When an unsupported (-101) nanosheet comprising 8 cationic layers of m-Hf0.5Zr0.5O2 (P21/c) (alternating Hf/Zr planes, under +1.5% in-plane biaxial strain, no adsorbates) is calculated with r2SCAN+rVV10 (remark: not checked against measurements), the average bond length d_avg of surface O coordinated to 2 metal atoms is 2.00 Å, the average Bader charge on surface O atoms bonded to 2 cations is -1.29 e, the average bond length d_avg of surface O coordinated to 3 metal atoms is 2.11 Å and the average Bader charge on surface O atoms bonded to 3 cations is -1.31 e.
We ran r2SCAN+rVV10 on an unsupported (-101) nanosheet comprising 7 cationic layers of m-ZrO2 (P21/c) (uncovered surfaces) (remark: not checked against measurements) and found that its average bond length d_avg of surface O coordinated to 2 metal atoms is 2.00 Å, its average Bader charge on surface O atoms bonded to 2 cations is -1.29 e, its average bond length d_avg of surface O coordinated to 3 metal atoms is 2.11 Å and its average Bader charge on surface O atoms bonded to 3 cations is -1.31 e.
We ran r2SCAN+rVV10 on an unsupported (-111) nanosheet comprising 8 cationic layers of m-HfO2 (P21/c) (uncovered surfaces) (remark: not checked against measurements) and found that its average bond length d_avg of surface O coordinated to 2 metal atoms is 1.97 Å, its average Bader charge on surface O atoms bonded to 2 cations is -1.21 e, its average bond length d_avg of surface O coordinated to 3 metal atoms is 2.13 Å, its average Bader charge on surface O atoms bonded to 3 cations is -1.33 e, its average bond length d_avg of surface O coordinated to 4 metal atoms is 2.18 Å and its average Bader charge on surface O atoms bonded to 4 cations is -1.35 e.
When a free-standing (010) film of 3 cation layers cut from brookite (Pbca) TiO2 (indexed on a 9.2 × 5.4 × 5.1 Å cell, bare) is calculated with r2SCAN+rVV10 (remark: not checked against measurements), the average bond length d_avg of surface O coordinated to 2 metal atoms is 1.83 Å, the average Bader charge on surface O atoms bonded to 2 cations is -1.08 e, the average bond length d_avg of surface O coordinated to 3 metal atoms is 1.95 Å and the average Bader charge on surface O atoms bonded to 3 cations is -1.18 e.